Simulation summary

Compound; Symmetry; Method; Result
BiTi₆Zn; P6̄m2; r2SCAN; "imaginary part of the interband dielectric function at 0.5 eV 70; imaginary part of the interband dielectric function at 0.75 eV 56; imaginary part of the interband dielectric function at 1 eV 46; imaginary part of the interband dielectric function at 1.25 eV 34; imaginary part of the interband dielectric function at 1.5 eV 27; imaginary part of the interband dielectric function at 2 eV 21"
Mn₂TaTi; P4/mmm; r2SCAN; "imaginary part of the interband dielectric function at 3 eV 29; imaginary part of the interband dielectric function at 5 eV 19"
Sc6Si2Te3Se; C2/m; r2SCAN; "imaginary part of the interband dielectric function at 3 eV 9.7; imaginary part of the interband dielectric function at 5 eV 7.4"
Cu₃NTa₃; Fd3̄m; r2SCAN; "imaginary part of the interband dielectric function at 3 eV 13; imaginary part of the interband dielectric function at 5 eV 9.0"
InMg₂N; R3̄m; r2SCAN; "imaginary part of the interband dielectric function at 3 eV 9.0; imaginary part of the interband dielectric function at 5 eV 4.3"
ordered IrTeBr₀.₅Cl₀.₅; Pmm2; r²SCAN+rVV10; "imaginary part of the interband dielectric function at 0.5 eV 71; imaginary part of the interband dielectric function at 0.75 eV 32; imaginary part of the interband dielectric function at 1 eV 15; imaginary part of the interband dielectric function at 1.25 eV 5.7; imaginary part of the interband dielectric function at 1.5 eV 4.1; imaginary part of the interband dielectric function at 2 eV 3.7"
Pd₅RhTi₂; Pbam; r2SCAN; "imaginary part of the interband dielectric function at 0.5 eV 16; imaginary part of the interband dielectric function at 0.75 eV 13; imaginary part of the interband dielectric function at 1 eV 24; imaginary part of the interband dielectric function at 1.25 eV 41; imaginary part of the interband dielectric function at 1.5 eV 49; imaginary part of the interband dielectric function at 2 eV 50"
BMgRh₃; Imm2; r2SCAN; "imaginary part of the interband dielectric function at 0.5 eV 67; imaginary part of the interband dielectric function at 0.75 eV 49; imaginary part of the interband dielectric function at 1 eV 41; imaginary part of the interband dielectric function at 1.25 eV 36; imaginary part of the interband dielectric function at 1.5 eV 28; imaginary part of the interband dielectric function at 2 eV 25"
Ti2NiGa2; P4/mbm; r2SCAN; "imaginary part of the interband dielectric function at 3 eV 14; imaginary part of the interband dielectric function at 5 eV 8.4"
Ag₃GeO₄; P4̄3n; r2SCAN; "imaginary part of the interband dielectric function at 3 eV 1.6; imaginary part of the interband dielectric function at 5 eV 2.4"
Ba₃N₄Si₂; Imma; r2SCAN; "imaginary part of the interband dielectric function at 0.5 eV 10; imaginary part of the interband dielectric function at 0.75 eV 9.3; imaginary part of the interband dielectric function at 1 eV 6.7; imaginary part of the interband dielectric function at 1.25 eV 3.8; imaginary part of the interband dielectric function at 1.5 eV 2.6; imaginary part of the interband dielectric function at 2 eV 1.4"
antiperovskite AlCTb₃; -; r2SCAN; "imaginary part of the interband dielectric function at 3 eV 13; imaginary part of the interband dielectric function at 5 eV 5.8"
BBi₂Nb₄; I4/m; r2SCAN; "imaginary part of the interband dielectric function at 3 eV 17; imaginary part of the interband dielectric function at 5 eV 13"
Au₆GaZr; C2/m; r2SCAN; "imaginary part of the interband dielectric function at 0.5 eV 39; imaginary part of the interband dielectric function at 0.75 eV 48; imaginary part of the interband dielectric function at 1 eV 52; imaginary part of the interband dielectric function at 1.25 eV 49; imaginary part of the interband dielectric function at 1.5 eV 41; imaginary part of the interband dielectric function at 2 eV 24"
Ni₂Si₄SrY; Amm2; r2SCAN; "imaginary part of the interband dielectric function at 0.5 eV 47; imaginary part of the interband dielectric function at 0.75 eV 31; imaginary part of the interband dielectric function at 1 eV 19; imaginary part of the interband dielectric function at 1.25 eV 13; imaginary part of the interband dielectric function at 1.5 eV 11; imaginary part of the interband dielectric function at 2 eV 13"
In₂IrLaTe; P4/mmm; r²SCAN+rVV10; "imaginary part of the interband dielectric function at 3 eV 16; imaginary part of the interband dielectric function at 5 eV 9.1"
Nb₃RhV₂; Cmmm; r2SCAN; "imaginary part of the interband dielectric function at 3 eV 20; imaginary part of the interband dielectric function at 5 eV 14"
AgAu₃Ga; P2₁/m; r2SCAN; "imaginary part of the interband dielectric function at 0.5 eV 92; imaginary part of the interband dielectric function at 0.75 eV 54; imaginary part of the interband dielectric function at 1 eV 34; imaginary part of the interband dielectric function at 1.25 eV 21; imaginary part of the interband dielectric function at 1.5 eV 19; imaginary part of the interband dielectric function at 2 eV 13"
RuZn₃; I4/mmm; r2SCAN; "imaginary part of the interband dielectric function at 0.5 eV 16; imaginary part of the interband dielectric function at 0.75 eV 17; imaginary part of the interband dielectric function at 1 eV 17; imaginary part of the interband dielectric function at 1.25 eV 19; imaginary part of the interband dielectric function at 1.5 eV 19; imaginary part of the interband dielectric function at 2 eV 16"
Ca2IrIn3; P63/mmc; r2SCAN; "imaginary part of the interband dielectric function at 0.5 eV 38; imaginary part of the interband dielectric function at 0.75 eV 26; imaginary part of the interband dielectric function at 1 eV 21; imaginary part of the interband dielectric function at 1.25 eV 18; imaginary part of the interband dielectric function at 1.5 eV 20; imaginary part of the interband dielectric function at 2 eV 23"
GePSr; P4/nmm; r²SCAN+rVV10; "imaginary part of the interband dielectric function at 0.5 eV 0.80; imaginary part of the interband dielectric function at 0.75 eV 0.27; imaginary part of the interband dielectric function at 1 eV 1.2; imaginary part of the interband dielectric function at 1.25 eV 1.5; imaginary part of the interband dielectric function at 1.5 eV 2.3; imaginary part of the interband dielectric function at 2 eV 10"
SrLa2Co; R-3m; r2SCAN; "imaginary part of the interband dielectric function at 0.5 eV 55; imaginary part of the interband dielectric function at 0.75 eV 52; imaginary part of the interband dielectric function at 1 eV 38; imaginary part of the interband dielectric function at 1.25 eV 27; imaginary part of the interband dielectric function at 1.5 eV 18; imaginary part of the interband dielectric function at 2 eV 14"
C₂ScW; P6₃/mmc; r2SCAN; "imaginary part of the interband dielectric function at 0.5 eV 14; imaginary part of the interband dielectric function at 0.75 eV 10; imaginary part of the interband dielectric function at 1 eV 13; imaginary part of the interband dielectric function at 1.25 eV 13; imaginary part of the interband dielectric function at 1.5 eV 13; imaginary part of the interband dielectric function at 2 eV 11"
CuLa₂Pt₄Zn₃; P4̄m2; r2SCAN; "imaginary part of the interband dielectric function at 0.5 eV 54; imaginary part of the interband dielectric function at 0.75 eV 54; imaginary part of the interband dielectric function at 1 eV 49; imaginary part of the interband dielectric function at 1.25 eV 32; imaginary part of the interband dielectric function at 1.5 eV 22; imaginary part of the interband dielectric function at 2 eV 14"
PtTe₂ (platinum ditelluride); R3̄m; r²SCAN+rVV10; "imaginary part of the interband dielectric function at 0.5 eV 6.9; imaginary part of the interband dielectric function at 0.75 eV 9.6; imaginary part of the interband dielectric function at 1 eV 13; imaginary part of the interband dielectric function at 1.25 eV 21; imaginary part of the interband dielectric function at 1.5 eV 20; imaginary part of the interband dielectric function at 2 eV 21"
ordered Hf₂.₅Ti₂.₅Si₃; Amm2; r2SCAN; "imaginary part of the interband dielectric function at 0.5 eV 42; imaginary part of the interband dielectric function at 0.75 eV 35; imaginary part of the interband dielectric function at 1 eV 26; imaginary part of the interband dielectric function at 1.25 eV 24; imaginary part of the interband dielectric function at 1.5 eV 22; imaginary part of the interband dielectric function at 2 eV 28"
GaIr₂Ti₃; P4/mmm; r2SCAN; "imaginary part of the interband dielectric function at 0.5 eV 43; imaginary part of the interband dielectric function at 0.75 eV 36; imaginary part of the interband dielectric function at 1 eV 25; imaginary part of the interband dielectric function at 1.25 eV 22; imaginary part of the interband dielectric function at 1.5 eV 21; imaginary part of the interband dielectric function at 2 eV 27"
Mg3Rh3CuZn2; P-62m; r2SCAN; "imaginary part of the interband dielectric function at 3 eV 12; imaginary part of the interband dielectric function at 5 eV 6.3"
Fe₃IrSc₂; P6₃/mmc; r2SCAN; "imaginary part of the interband dielectric function at 0.5 eV 50; imaginary part of the interband dielectric function at 0.75 eV 70; imaginary part of the interband dielectric function at 1 eV 45; imaginary part of the interband dielectric function at 1.25 eV 43; imaginary part of the interband dielectric function at 1.5 eV 37; imaginary part of the interband dielectric function at 2 eV 18"
AlPt₂V; P4/mmm; r2SCAN; "imaginary part of the interband dielectric function at 3 eV 17; imaginary part of the interband dielectric function at 5 eV 12"
Ag₂Al₃Ba; C2/m; r2SCAN; "imaginary part of the interband dielectric function at 0.5 eV 62; imaginary part of the interband dielectric function at 0.75 eV 51; imaginary part of the interband dielectric function at 1 eV 47; imaginary part of the interband dielectric function at 1.25 eV 35; imaginary part of the interband dielectric function at 1.5 eV 31; imaginary part of the interband dielectric function at 2 eV 17"
Mg3Zn4Ga2; C2/m; r2SCAN; "imaginary part of the interband dielectric function at 0.5 eV 73; imaginary part of the interband dielectric function at 0.75 eV 71; imaginary part of the interband dielectric function at 1 eV 47; imaginary part of the interband dielectric function at 1.25 eV 27; imaginary part of the interband dielectric function at 1.5 eV 20; imaginary part of the interband dielectric function at 2 eV 46"